* intermetallic Sc6Mg5Sn (#65): r2SCAN meta-GGA elongation of the crystal's equilibrium form 1, flatness of the equilibrium crystal habit 1.01, average surface energy of the equilibrium crystal shape 1.13 J/m², formation energy E_f of 5 nm NPs 0.022 eV/atom, sphericity Ψ of the equilibrium particle shape 0.94
* chalcopyrite magnesium silicon arsenide: r2SCAN meta-GGA elongation of the crystal's equilibrium form 1, flatness of the equilibrium crystal habit 1.03, surface area fraction of the dominant form on the equilibrium crystal shape 58 %, average surface energy of the equilibrium crystal shape 0.752 J/m², formation energy E_f of 5 nm NPs -0.278 eV/atom, sphericity Ψ of the equilibrium particle shape 0.92
* cadmium plutonium oxide CdPuO4 (#65): r2SCAN meta-GGA elongation of the crystal's equilibrium form 1.25, flatness of the equilibrium crystal habit 1.24, surface area fraction of the dominant form on the equilibrium crystal shape 30 %, average surface energy of the equilibrium crystal shape 0.689 J/m², formation energy E_f of 5 nm NPs -2.136 eV/atom, sphericity Ψ of the equilibrium particle shape 0.89
* barium dysprosium oxide BaDy2O4 (#62): r2SCAN meta-GGA elongation of the crystal's equilibrium form 1.13, flatness of the equilibrium crystal habit 1.05, surface area fraction of the dominant form on the equilibrium crystal shape 23 %, average surface energy of the equilibrium crystal shape 1.08 J/m², formation energy E_f of 5 nm NPs -3.477 eV/atom, sphericity Ψ of the equilibrium particle shape 0.934
* barium hafnium nitride BaHfN2 (#129): r2SCAN+rVV10 elongation of the crystal's equilibrium form 1, flatness of the equilibrium crystal habit 1.73, surface area fraction of the dominant form on the equilibrium crystal shape 43 %, average surface energy of the equilibrium crystal shape 1.12 J/m², formation energy E_f of 5 nm NPs -1.468 eV/atom, sphericity Ψ of the equilibrium particle shape 0.86
* zirconium aluminum antimonide Zr10Al3Sb3 (#189): r2SCAN meta-GGA elongation of the crystal's equilibrium form 1, flatness of the equilibrium crystal habit 1.09, surface area fraction of the dominant form on the equilibrium crystal shape 36 %, average surface energy of the equilibrium crystal shape 1.661 J/m², formation energy E_f of 5 nm NPs -0.369 eV/atom, sphericity Ψ of the equilibrium particle shape 0.96
* strontium copper oxide Sr3Cu2O6 (#139): r2SCAN meta-GGA (remark: with most of the surface rearranged) elongation of the crystal's equilibrium form 1, flatness of the equilibrium crystal habit 1.27, average surface energy of the equilibrium crystal shape 0.78 J/m², formation energy E_f of 5 nm NPs -1.894 eV/atom, sphericity Ψ of the equilibrium particle shape 0.90, contribution of {001} to the surface area of the equilibrium crystal shape (ECS) 35 %
* hafnium cadmium nitride Hf2CdN (#63): r2SCAN meta-GGA elongation of the crystal's equilibrium form 1.1, flatness of the equilibrium crystal habit 1.346, surface area fraction of the dominant form on the equilibrium crystal shape 27 %, average surface energy of the equilibrium crystal shape 1.54 J/m², formation energy E_f of 5 nm NPs -0.799 eV/atom, sphericity Ψ of the equilibrium particle shape 0.91
* Hf2Al3 (Fdd2): r2SCAN+rVV10 elongation of the crystal's equilibrium form 1.05, flatness of the equilibrium crystal habit 1.022, surface area fraction of the dominant form on the equilibrium crystal shape 22 %, average surface energy of the equilibrium crystal shape 2.14 J/m², formation energy E_f of 5 nm NPs -0.181 eV/atom, sphericity Ψ of the equilibrium particle shape 0.96
* cerium scandium silicide CeScSi (#139): r2SCAN+rVV10 elongation of the crystal's equilibrium form 1, flatness of the equilibrium crystal habit 1.2, surface area fraction of the dominant form on the equilibrium crystal shape 32 %, average surface energy of the equilibrium crystal shape 1.26 J/m², formation energy E_f of 5 nm NPs -0.393 eV/atom, sphericity Ψ of the equilibrium particle shape 0.94
* iron cobalt germanide Fe2Co2Ge (#166): r2SCAN meta-GGA elongation of the crystal's equilibrium form 1, flatness of the equilibrium crystal habit 1, average surface energy of the equilibrium crystal shape 2.05 J/m², formation energy E_f of 5 nm NPs 0.060 eV/atom, sphericity Ψ of the equilibrium particle shape 0.95
* intermetallic Cd2InBi5 (#8): r2SCAN+rVV10 elongation of the crystal's equilibrium form 1.1, flatness of the equilibrium crystal habit 1.037, surface area fraction of the dominant form on the equilibrium crystal shape 27 %, average surface energy of the equilibrium crystal shape 0.43 J/m², formation energy E_f of 5 nm NPs 0.197 eV/atom, sphericity Ψ of the equilibrium particle shape 0.94
* GeInTe2 (#166): r2SCAN+rVV10 elongation of the crystal's equilibrium form 1, flatness of the equilibrium crystal habit 1.039, surface area fraction of the dominant form on the equilibrium crystal shape 21 %, average surface energy of the equilibrium crystal shape 0.39 J/m², formation energy E_f of 5 nm NPs -0.109 eV/atom, sphericity Ψ of the equilibrium particle shape 0.97
* orthorhombic Ba2SiO4 (Pnma): r2SCAN+rVV10 elongation of the crystal's equilibrium form 1.02, flatness of the equilibrium crystal habit 1.12, surface area fraction of the dominant form on the equilibrium crystal shape 21 %, average surface energy of the equilibrium crystal shape 0.97 J/m², formation energy E_f of 5 nm NPs -3.210 eV/atom, sphericity Ψ of the equilibrium particle shape 0.944
* intermetallic FeCo4 (#87): r2SCAN meta-GGA elongation of the crystal's equilibrium form 1.01, flatness of the equilibrium crystal habit 1, average surface energy of the equilibrium crystal shape 2.60 J/m², formation energy E_f of 5 nm NPs 0.148 eV/atom, sphericity Ψ of the equilibrium particle shape 0.95
* intermetallic Hg5Tl7 (#12): r2SCAN+rVV10 elongation of the crystal's equilibrium form 1.02, flatness of the equilibrium crystal habit 1.04, surface area fraction of the dominant form on the equilibrium crystal shape 29 %, average surface energy of the equilibrium crystal shape 0.469 J/m², formation energy E_f of 5 nm NPs 0.089 eV/atom
* SbTe2Y3 (#71): r2SCAN+rVV10 elongation of the crystal's equilibrium form 1, flatness of the equilibrium crystal habit 1.02, average surface energy of the equilibrium crystal shape 0.635 J/m², formation energy E_f of 5 nm NPs -1.369 eV/atom, sphericity Ψ of the equilibrium particle shape 0.82
* potassium vanadium oxide KV3O7 (#12): r2SCAN meta-GGA elongation of the crystal's equilibrium form 1.04, flatness of the equilibrium crystal habit 1.67, surface area fraction of the dominant form on the equilibrium crystal shape 33 %, average surface energy of the equilibrium crystal shape 0.543 J/m², formation energy E_f of 5 nm NPs -2.542 eV/atom, sphericity Ψ of the equilibrium particle shape 0.87
* O20Sb4V3W (#3): r2SCAN+rVV10 (remark: with most of the surface rearranged) elongation of the crystal's equilibrium form 1.19, flatness of the equilibrium crystal habit 1.76, surface area fraction of the dominant form on the equilibrium crystal shape 35 %, average surface energy of the equilibrium crystal shape 0.557 J/m², formation energy E_f of 5 nm NPs -1.760 eV/atom
* Ba2Ge2MnO7 (#113): r2SCAN meta-GGA elongation of the crystal's equilibrium form 1, flatness of the equilibrium crystal habit 1.272, surface area fraction of the dominant form on the equilibrium crystal shape 39 %, average surface energy of the equilibrium crystal shape 0.87 J/m², formation energy E_f of 5 nm NPs -2.307 eV/atom, sphericity Ψ of the equilibrium particle shape 0.95
* nickel iridium oxide NiIrO4 (#65): r2SCAN meta-GGA elongation of the crystal's equilibrium form 1.09, flatness of the equilibrium crystal habit 1.728, surface area fraction of the dominant form on the equilibrium crystal shape 41 %, average surface energy of the equilibrium crystal shape 1.19 J/m², formation energy E_f of 5 nm NPs -0.854 eV/atom
* iron trigallide (#136): r2SCAN meta-GGA elongation of the crystal's equilibrium form 1, flatness of the equilibrium crystal habit 1.03, average surface energy of the equilibrium crystal shape 1.474 J/m², formation energy E_f of 5 nm NPs 0.080 eV/atom, sphericity Ψ of the equilibrium particle shape 0.94
* lanthanum aluminum germanide La2Al2Ge (#63): r2SCAN+rVV10 elongation of the crystal's equilibrium form 1.14, flatness of the equilibrium crystal habit 1.41, surface area fraction of the dominant form on the equilibrium crystal shape 47 %, average surface energy of the equilibrium crystal shape 0.998 J/m², formation energy E_f of 5 nm NPs -0.509 eV/atom, sphericity Ψ of the equilibrium particle shape 0.88
* intermetallic Ti4TaAl3 (#123): r2SCAN meta-GGA elongation of the crystal's equilibrium form 1.05, flatness of the equilibrium crystal habit 1, average surface energy of the equilibrium crystal shape 1.96 J/m², formation energy E_f of 5 nm NPs -0.078 eV/atom, sphericity Ψ of the equilibrium particle shape 0.93
* orthorhombic barium plutonate: r2SCAN meta-GGA elongation of the crystal's equilibrium form 1.01, flatness of the equilibrium crystal habit 1.01, surface area fraction of the dominant form on the equilibrium crystal shape 38 %, average surface energy of the equilibrium crystal shape 0.921 J/m², formation energy E_f of 5 nm NPs -3.215 eV/atom, sphericity Ψ of the equilibrium particle shape 0.93
* weberite-type La3O7Ta: r2SCAN meta-GGA elongation of the crystal's equilibrium form 1.11, flatness of the equilibrium crystal habit 1.05, surface area fraction of the dominant form on the equilibrium crystal shape 50 %, average surface energy of the equilibrium crystal shape 0.97 J/m², formation energy E_f of 5 nm NPs -3.523 eV/atom, sphericity Ψ of the equilibrium particle shape 0.88
* niobium selenide Nb2Se (#12): r2SCAN+rVV10 elongation of the crystal's equilibrium form 1.5, flatness of the equilibrium crystal habit 1.29, surface area fraction of the dominant form on the equilibrium crystal shape 37 %, average surface energy of the equilibrium crystal shape 1.31 J/m², formation energy E_f of 5 nm NPs -0.425 eV/atom, sphericity Ψ of the equilibrium particle shape 0.86
* K3O7ScSi2 (#194): r2SCAN+rVV10 elongation of the crystal's equilibrium form 1.06, flatness of the equilibrium crystal habit 1, average surface energy of the equilibrium crystal shape 1.22 J/m², formation energy E_f of 5 nm NPs -2.822 eV/atom
* Mg2Rh (I4/mmm): r2SCAN+rVV10 elongation of the crystal's equilibrium form 1, flatness of the equilibrium crystal habit 2.14, surface area fraction of the dominant form on the equilibrium crystal shape 39 %, average surface energy of the equilibrium crystal shape 1.18 J/m², formation energy E_f of 5 nm NPs -0.228 eV/atom, sphericity Ψ of the equilibrium particle shape 0.85
* In2SbTe (#123): r2SCAN+rVV10 elongation of the crystal's equilibrium form 1.02, flatness of the equilibrium crystal habit 1, average surface energy of the equilibrium crystal shape 0.449 J/m², formation energy E_f of 5 nm NPs -0.142 eV/atom, sphericity Ψ of the equilibrium particle shape 0.87
* calcium cadmium tungsten oxide CaCdW2O8 (#82): r2SCAN+rVV10 elongation of the crystal's equilibrium form 1, flatness of the equilibrium crystal habit 1.12, surface area fraction of the dominant form on the equilibrium crystal shape 35 %, average surface energy of the equilibrium crystal shape 0.83 J/m², formation energy E_f of 5 nm NPs -2.417 eV/atom, sphericity Ψ of the equilibrium particle shape 0.947
* titanium arsenide (#194): r2SCAN+rVV10 elongation of the crystal's equilibrium form 1.2, flatness of the equilibrium crystal habit 1, surface area fraction of the dominant form on the equilibrium crystal shape 44 %, average surface energy of the equilibrium crystal shape 1.507 J/m², formation energy E_f of 5 nm NPs -0.876 eV/atom, sphericity Ψ of the equilibrium particle shape 0.94